The reaction Zr(NMe2)4 → Zr(NMe2)3* + NMe2* (dissociative adsorption) on clean anatase TiO2(101) (1.16 nm² supercell) was studied in RPBE//r2SCAN+rVV10 (remark: not checked against measurements), where its reactant adsorption energy (negative if bound) equals 0.40 eV, its product energy relative to the isolated reactants equals 0.57 eV and its ΔE from isolated reactants to the product in its lowest-energy configuration found equals -0.05 eV. Within DFT-HSE06, Cr-doped wurtzite GaN with Cr on 4.17% of cation sites (stress-free, Ga46Cr2N48 SQS supercell, one configuration) (remark: not checked against measurements) is found to have a longitudinal sound velocity v33^D of 8.06 km s⁻¹. A gain peak (mostly the O-H stretch of hydrogen-bonded OH bonded to Si; the higher in wavenumber of 2 such) in the infrared difference spectrum (after less before, reacting groups only, field normal to the surface, 20 cm-1 line width) of the step O-HfCl3* + glycol → O-HfCl2(OCH2CH2OH)* + HCl (earlier: HfCl4 binds at O-H and loses Cl as HCl) on α-cristobalite SiO2(101) with 4.9 single silanols per nm² (1.6 nm² cell) was studied in r2SCAN+rVV10 (remark: such values missed their lab check in r2SCAN+rVV10; the product may have lower forms), where its band position (harmonic approximation) equals 3658 cm-1. the reaction Sc(Me-amd)Cp2* → ScCp2* + Me-amd* on Al/Sc-terminated Al3Sc(111) precovered with 2.0 (Cp) per nm² (2.03 nm² cell, Me-amd: N,N'-dimethylacetamidinate) was studied in optB88-vdW//rev-vdW-DF2 (remark: the same calculation in rev-vdW-DF2 missed its lab check on clean surfaces' barriers; the barrier may be too high, as the path starts above the reactants' lowest state; the layer rearranges into a higher form than its reference, and a lower one may exist; DFT didn't follow the whole path), where its forward barrier Ea,fwd, referenced to the adsorbed reactant equals 2.64 eV and its transition-state energy referenced to the vapour-phase reactant equals 1.33 eV. Within harmonic transition-state theory on r2SCAN+rVV10//rev-vdW-DF2, the reaction MoI* + H* → Mo* + HI* on Mo/Si-terminated tetragonal MoSi2(110) (remark: the same calculation in rev-vdW-DF2 missed its lab check on barriers; no saddle, and the path may rise further) is found to have a log10 of the forward rate constant in site⁻¹ s⁻¹ at 200 °C and unit coverages of -7.6, a log10 of the forward rate constant in site⁻¹ s⁻¹ at 300 °C and unit coverages of -3.9, a log10 of the forward rate constant in site⁻¹ s⁻¹ at 400 °C and unit coverages of -1.3 and a log10 of the reverse rate coefficient in s⁻¹ per surface site at 300 °C, for unit coverages of the reacting species of 13.1. Within rev-vdW-DF2//r2SCAN+rVV10, the reaction CaBr* + F* + SiBr4(g) → CaBr2* + SiFBr3(g) at a top Ca atom (originally bonded to 7 F) on CaF2(111) slab (1.52 nm² surface cell) (remark: not checked against measurements; a state may be metastable) is found to have a ΔE of ligand uptake of -0.51 eV. An In atom (with a share of the trapped electrons; neighbours O at 2.17, 2.17, 2.22 and 2.32 Å; nearest metal Zn at 2.74 Å; 2.77 Å from the defect) at interstitial H (charge -1; as a hydroxyl; nearest metals Zn at 2.4 Å, Zn at 2.5 Å, Zn at 2.7 Å, Zn at 2.8 Å and In at 2.8 Å) in amorphous In-Zn-O with In:Zn = 1:5 was studied in r2SCAN ΔSCF (remark: not checked against measurements; a learned potential made the glass; it may ionize in a larger cell; metals trap two of the electrons, and in HSE06 such forms are almost never as stable as charge +1; includes a lasting rearrangement of the glass; without the cell's charged background, about 0.2 eV higher per unit of positive charge), where its ΔEB(In 3d) with respect to the pristine-film In average equals -0.63 eV. Within harmonic transition-state theory on rev-vdW-DF2, the surface reaction H2* + I* → HI* + H* on the Hf/N-terminated HfN(100) surface (remark: this method missed its lab check on barriers; freeing the products takes more than this barrier; the path's real top is probably higher; only an estimate, as no saddle converged; a reactant or product has no intact minimum) is found to have a log10 of the forward rate constant in site⁻¹ s⁻¹ at 200 °C and unit coverages of -8.4, a log10 of the forward rate constant in site⁻¹ s⁻¹ at 300 °C and unit coverages of -4.9 and a log10 of the forward rate constant in site⁻¹ s⁻¹ at 400 °C and unit coverages of -2.4. Within DFT-HSE06, an As vacancy with added NH near the interface of Al2O3 on cation-terminated In0.5Ga0.5As(001) (2.0 Å into the In0.5Ga0.5As from interface 1, the upper cation-terminated (001) face of In0.5Ga0.5As against Al2O3) (remark: one site in one model) is found to have a total spin magnetisation in charge state 0 of 1 μB and a highest Hirshfeld atomic spin density, on In, q = 0 of 0.32 μB. wz-AlN containing Mg and Hf at overall cation-site fractions of 25% and 25%, with both dopants limited to every other (0001) cation layer (stress-free Al24Mg12Hf12N48 supercell, coherent polarization reversal via the layered hexagonal structure) was studied in r2SCAN+rVV10 (remark: not checked against measurements), where its energy barrier for polarization reversal equals 48.4 meV per formula unit, its end-point energy difference of the switching path (final minus initial) at fixed dopant arrangement equals 0.0 meV per formula unit and its spontaneous polarization Ps (half the switched charge along c) equals 112.6 μC/cm². A substitutional tin dopant paired with an interstitial fluorine atom (Sn_{Si}–F_{i}) in Si (silicon) (total magnetic moment 1 μB for q = 0 and 0 μB for q = -1, metastable configuration at q = 0) was studied in DFT-r2SCAN (remark: one charge is never the lowest (negative U); from an extrapolated curve; such barriers missed their lab check, and real ones can be far lower), where its classical barrier to hole trapping by the defect in charge state -1, from configuration-coordinate curves equals 0.02 eV. Within r2SCAN on HSE06 geometries, an osmium substitutional on titanium (Os_{Ti}) in tetragonal strontium titanate (I4/mcm) (charge +3, spin 1/2, about C1 symmetry, nucleus: O with 2 Ti at 1.89 to 2.02 Å and 4 Sr at 2.74 to 2.78 Å, 4.35 Å from the atom with the most spin) (remark: some of the distortion may be the host's own; in a test radical the isotropic part was over 25% off the all-electron value) is found to have a ¹⁷O A_iso of -1.74 MHz and an A_dip(¹⁷O) (A∥ = A_iso + 2A_dip) of -1.41 MHz.